{"compound": "SiOSe3", "space_group": "P31", "system": "N on O's site", "method": "the study of a defect (r2SCAN+rVV10, against HSE06's band edges)", "ΔH_f of the defect at E_F = E_VBM + E_g/2 in its most favorable growth limit [eV]": 1.56}
{"compound": "Be2TeSe", "space_group": "I-42d", "system": "Sb on Te's site", "method": "the study of a defect (r2SCAN+rVV10, against HSE06's band edges, with one trapped carrier's self-interaction removed)", "ΔH_f of the defect at E_F = E_VBM + E_g/2 in its most favorable growth limit [eV]": 0.74}
{"compound": "SrLa2Se4", "space_group": "I-42d, tetragonal", "system": "K_Sr", "method": "the study of a defect (r2SCAN, against HSE06's band edges, with one trapped carrier's self-interaction removed)", "ΔH_f of the defect at E_F = E_VBM + E_g/2 in its most favorable growth limit [eV]": 0.17}
{"compound": "Cu2SiSe3", "space_group": "Cc", "system": "interstitial H", "method": "the study of a defect (r2SCAN+rVV10, against HSE06's band edges)", "ΔH_f of the defect at E_F = E_VBM + E_g/2 in its most favorable growth limit [eV]": 1.33, "defect formation energy of interstitial hydrogen in the +1 charge state for E_F at the top of the valence band [eV]": 1.38}